r2SCAN gives Sc3Cu2Zn [P4/mmm] an E_form of -0.31 eV/atom. r2SCAN gives Zr6CO2 [P-31m] an E_form of -1.52 eV/atom. r2SCAN gives LiBS3 [Pnma] an E_form of -0.71 eV/atom. r2SCAN gives Cd2ScPaO6 [R3] an E_form of -2.79 eV/atom.